According to r²SCAN, Li2ZnSiC2 [I-42d] has a magnetic moment per atom of 0.00 Bohr magnetons per atom. According to r²SCAN, Hf3 N5 Rb1 Ti1 [P2$_1$/m] has a mean atomic volume of 12.9 Å³/atom. According to r²SCAN, LiCa2ICl4 [P-1] has a shear modulus of elasticity of 6 GPa and a Young's modulus of 16 GPa. At the r²SCAN level, a neutral O vacancy in karrooite (MgTi2O5) [Cmcm] (O-rich) shows a formation energy of 5.68 eV. According to r²SCAN, the (11-20) surface of Ag16BiTa15O48 [R-3] (remark: may be polar) has a surface energy of 1.16 J/m2. According to r²SCAN, Ba1 O3 Pt1 [P6$_3$cm] has a shear modulus of elasticity of 39 GPa and a Young's modulus of 100 GPa. According to r²SCAN, BaHf6N8 [P-31m] has a mean atomic volume of 16.9 Å³/atom. According to r²SCAN, Ba3 Ge1 O4 [P$\bar{4}$] has a mean atomic volume of 19.8 Å³/atom. At the r²SCAN level, the (110) surface of Ga1 Ta1 Zr2 [Fm$\bar{3}$m] shows a workfunction of 4.13 eV. At the r²SCAN level, the (10-12) surface of InSiAsO6 [P-31c] shows an ionisation energy of 7.35 eV. According to r²SCAN, tetragonal Tm$_2$Ge$_2$O$_7$ has a ρ of 7.14 g cm⁻³ and an energy relative to competing phases of 19 meV atom⁻¹. According to r²SCAN, the (001) surface of Ga3 Ni2 Pd1 [Cmmm] (spin-unpolarized) has a surface energy of 1.41 J/m2.